compound  space group  system  method  remark  result
bare Mo(110)  -  reaction MoO2Br2 → MoO2Br* + Br* at a full inhibitor layer of bis(dimethylamino)dimethylsilane (bound by SiMe2(NMe2)2 → SiC6H17N2* + ½ H2; 2.0 per nm²), less one molecule per cell,, 1.54 nm² cell  optB88-vdW//r2SCAN+rVV10  not checked against measurements; other bonds change too  E(adsorbed products) − E(separated reactants) -5.67 eV
gas-phase reaction Ti(NMe2)4 + H2S → Ti(NMe2)3(SH) + HNMe2  -  -  r2SCAN-D4//PBE0-D3(BJ)  not checked against measurements; the barrier from the reactants' complex may be much higher  one-step enthalpic barrier at 298 K, measured from the isolated reactants -12.6 kJ mol⁻¹
Si  -  Ge-Zn pair (Ge_Si–Zn_Si), charge +1, spin 3/2, about C3v symmetry, nucleus: Zn with 3 Si at 2.44 to 2.45 Å and 1 Ge at 2.49 Å, part of the defect and with the most spin  HSE06  the ground state is unsure; probably depends on the cell's size; sensitive to the k-mesh; the isotropic part lacks core polarization  ⁶⁷Zn HFC tensor eigenvalue of least magnitude -19.9 MHz; intermediate-magnitude principal value of the ⁶⁷Zn hyperfine tensor -19.9 MHz; largest-magnitude principal value of the ⁶⁷Zn hyperfine tensor -20.2 MHz
solid Zn2(C10H24N3O)2(Me)2 (C10H24N3O has SMILES CN(C)CC([O-])(CN(C)C)CN(C)C)  -  molecular solid, space group: P21/c, formula units per primitive cell: 2  r2SCAN+rVV10//rev-vdW-DF2  the same calculation in rev-vdW-DF2 missed its lab check on differences between like compounds; melting and decomposition are ignored  common logarithm of the equilibrium vapor pressure in Pa at 25 °C -10.5; common logarithm of the equilibrium vapor pressure in Pa at 125 °C -3.0; common logarithm of the equilibrium vapor pressure in Pa at 175 °C -0.5; common logarithm of the equilibrium vapor pressure in Pa at 225 °C 1.5; sublimation temperature at 1 Torr vapor pressure 518 K
InGaZnO4 in the amorphous phase  -  Zn atom (bonded to 5 O; 3.13 Å from the defect) at an O vacancy holding one H (charge -1; as H on metal; the missing O was bonded to 1 In and 2 Zn; nearest metals Zn at 1.9 Å, In at 2.2 Å, Zn at 2.4 Å, Ga at 3.0 Å and Zn at 3.5 Å)  r2SCAN  not checked against measurements; a learned potential made the glass; metals trap two of the electrons, and in HSE06 such forms are almost never as stable as charge +1; without the cell's charged background, about 0.2 eV higher per unit of positive charge; with the core hole its sign may differ  Zn 1s binding energy shift without final-state effects, relative to the Zn average in the defect-free film -0.11 eV; defect-induced initial-state shift in the Zn 1s binding energy of the same atom -0.15 eV
Al3Ni5  Cmmm, no. 65  Al self-interstitial (Al_i), a < b setting  RPBE + transition-state theory with r2SCAN vibrations  the same calculation in r2SCAN missed its lab check on diffusion in compounds; its lowest form is Al on Ni's site plus Ni interstitial; a lower path may exist  lg D of the migrating defect in the [010] direction (b axis), D in cm² s⁻¹, 300 °C -13.3
one Ca atom on free-standing monolayer 1H-MoS2 with a vacancy of one Mo and three of its S neighbours (cut from the upper face)  -  -  r2SCAN+rVV10  this method missed its lab check  adsorption energy at the most stable site, relative to the isolated atom (positive = bound) 4.38 eV; E_TS − E_free atom for penetration through the sheet -3.07 eV; most favourable site energy per Ca atom relative to bulk Ca -2.15 eV; E_f of the penetration transition state (μ_Ca = bulk Ca) -0.83 eV; most favourable site energy, adatom on the perfect sheet taken as zero -2.62 eV; saddle-point energy for permeation through the sheet, relative to an adatom on the pristine sheet -1.31 eV
gas-phase reaction MoO2Br2 + SiF(OSiH3)3 → MoO(OSi(OSiH3)3)Br2F  -  second reactant: a molecular model of a fluoride; surface modeled: silica  r2SCAN-D4//ωB97X-D3(BJ)  not checked against measurements; the new group bends back onto the metal, which a surface may not allow  enthalpy of reaction at 298 K -6.9 kJ mol⁻¹